| crystal | space group | case | functional | average outward breathing displacement of the defect's nearest neighbours [angstrom] | largest displacement of a host atom [angstrom] |
|---|---|---|---|---|---|
| W2C | P-31m | neutral C vacancy (site 2 of 2), 27-atom cell | DFT-PBE | -0.078 | 0.085 |
| Cd2STe | R3m | Te_S^0 center, 28 atoms/cell | DFT-PBEsol | 0.218 | 0.242 |